Simulation summary

RPBE//r2SCAN+rVV10 run on unpassivated clean GaAs(110) surface, neutral B atom on Ga's site, surface cell area 1.35 nm² (remark: r2SCAN+rVV10 missed its lab check) finished: ΔE_seg from layer 6 to the surface layer, negative when the atom prefers the surface layer = 0.02 eV, segregation energy from the 6th to the 2nd atomic layer, negative if favorable = -0.05 eV, ΔE_seg(L6→L3), negative for favourable segregation = -0.08 eV, E_seg(6→4), negative = favourable = -0.01 eV